Q: What does r2SCAN+D4 give for CO2 (Pbcn)?
A: The calculated bandgap is 7.34 eV.

Q: What does GGA-PBEsol give for YCoAlGa (Cmc21)?
A: The density of electronic states g(E) within roughly 0.2 eV on either side of the Fermi level is 0.760 states/eV per atom.

Q: What does PBEsol+SOC give for Li3RhO4 (I4/mmm)?
A: The net magnetic moment μ is 0.24 Bohr magnetons per atom.

Q: What does DFT-LDA give for Hf2ZrSeTe5 (P3m1)?
A: The density of electronic states g(E) within roughly 0.2 eV on either side of the Fermi level is 0.263 states/eV per atom.

Q: What does HSE06 hybrid DFT give for GaAl3P2Sb2 (Amm2) (uniaxially strained by -1% along [001])?
A: The calculated minimum vertical band gap is 1.133 eV, the direction-averaged hole mass mh (harmonic mean) is 0.223 m0, the ΔE vs. the undeformed cell is 0.587 meV/atom and the applied uniaxial stress (σ > 0 for tension) is -0.758 GPa.

Task: estimate the LDA+U result for LaNb2Al4 (I4/mmm).
Answer: volume per atom 18.6 Å^3/atom

Task: estimate the r2SCAN meta-GGA result for IrF2I2 (Cmmm) (remark: doubtful: it includes the strain energy of another functional's geometry).
Answer: ΔEf -1.03 eV atom⁻¹

Q: What does GGA-PBEsol give for CsRbBa2P2 (P-4m2)?
A: The θD from elastic constants is 135.8 K.

Task: estimate the DFT-LDA result for LuGeNO2 (Imma) (remark: doubtful: it includes the strain energy of another functional's geometry).
Answer: ΔEf -2.08 eV atom⁻¹

Task: estimate the MACE-MPA-0+D3(BJ) (machine-learned potential) result for MgZnHfO4 (Cm).
Answer: ΔEf -2.83 eV atom⁻¹

Task: estimate the GGA-PBEsol result for Y4LuP5 (I4/m) ((001) in-plane biaxial strain of +2%).
Answer: density of electronic states g(E) within roughly 0.2 eV on either side of the Fermi level 0.115 states/eV per atom, ΔE vs. the undeformed cell 12.09 meV/atom and average in-plane stress (tensile positive) 4.307 GPa

Task: estimate the GGA-PBEsol result for Co2HfSi2 (I4/mmm) (uniaxial ε_[110] = +3%, ε⊥ = 0).
Answer: calculated bandgap 0.00 eV

Q: What does mBJ give for monoclinic iron(III) niobate (P2/c) ((001) in-plane biaxial strain of -1%)?
A: The net magnetic moment μ is 0.83 Bohr magnetons per atom.

Task: estimate the GGA-PBEsol result for CdHg2S2Se (R3m) (-2.25% biaxial strain in the (0001) plane).
Answer: ΔE vs. the undeformed cell 8.011 meV/atom and average in-plane stress (tensile positive) -2.087 GPa

Q: What does HSE06 hybrid DFT give for SrMg5 (P6/mmm) (remark: without LO-TO splitting)?
A: The highest optical phonon frequency at Γ is 278 cm-1.

Task: estimate the r2SCAN meta-GGA result for Zn2In2GaGe (P1).
Answer: unit-cell parameter a 4.062 angstrom, unit cell dimension b 5.277 angstrom, c-axis length 6.296 angstrom, theoretical density 6.992 g cm⁻³, average distance from each atom to its closest neighbor 2.679 angstrom and shortest Ga–X distance (X in the first shell) 2.662 angstrom

Task: estimate the TM result for In4BiAs2Sb (C2).
Answer: calculated bandgap 0.00 eV

Q: What does GGA-PBEsol give for BaMn2In2 (I4/mmm)?
A: The ΔEf is 0.20 eV atom⁻¹.

Q: What does GGA-PBEsol give for CsMnBr3 (P63/mmc) (+2% biaxial strain in the (0001) plane, other dimensions held) (remark: not the ground state; doubtful)?
A: The direction-averaged hole mass mh (harmonic mean) is 1.195 m0.

Q: What does rev-vdW-DF2 give for VPt2Se3Te3 (Cm)?
A: The density of electronic states g(E) within roughly 0.2 eV on either side of the Fermi level is 0.524 states/eV per atom, the degree of spin polarisation around EF is 56.71 % and the maximum local spin moment is 1.556 Bohr magnetons.

Q: What does LAK give for BaMnNiP2 (I-4m2) ([001], [100] shear strain component = +4.5%)?
A: The calculated bandgap is 0.00 eV.

Q: What does r2SCAN meta-GGA give for TaRuCo2 (P4/mmm)?
A: The min. optical phonon freq. at Γ (imag. as negative) is 143.4 cm-1.

Task: estimate the MEAM (force field) result for MnFe5Ni2 (P4/mmm).
Answer: volume per atom 11.7 Å^3/atom

Task: estimate the rVV10 result for C6H4Br2O2Se (Pc) (2 GPa) (remark: doubtful).
Answer: CBM effective mass 0.91 m0